First-principles data

a-InGaZnO4 functionalized with OH at 6.9 groups/nm², Mg atom (bonded to 6 C, and to 2 O of the surface) of intact adsorbed MgCp2, areal coverage of 0.86 per square nanometer
functional: r2SCAN+rVV10
remark: one small patch, and a learned potential made the glass; the surface is metastable, as it has a lower form; partly dissociated, with a bond stretched by over 18%; a bond of the surface opens
shortest bond length Mg-C: 2.34 Å
longest bond length Mg-C: 2.56 Å
shortest bond length Mg-O (to the surface): 2.00 Å
longest bond length Mg-O (to the surface): 2.04 Å
height above the adsorbate-free surface's top heavy atom: 0.2 Å

gaseous bis(ethylcyclopentadienyl)magnesium (Mg(EtCp)2), Mg atom (bonded to 10 C), isolated molecule
functional: r2SCAN+rVV10
shortest bond length Mg-C: 2.31 Å
longest bond length Mg-C: 2.33 Å

Si3N4(0001) (β phase, NH2: 6.0 nm⁻², NH: 6.0 nm⁻²), Mg atom (bonded to 7 C, and to N of the surface) of intact adsorbed MgCp2, areal coverage of 0.67 per square nanometer
functional: r2SCAN+rVV10
remark: partly dissociated, with a bond stretched by over 18%
shortest bond length Mg-C: 2.32 Å
longest bond length Mg-C: 2.50 Å
bond length Mg-N (to the surface): 2.17 Å
height above the adsorbate-free surface's top heavy atom: 2.2 Å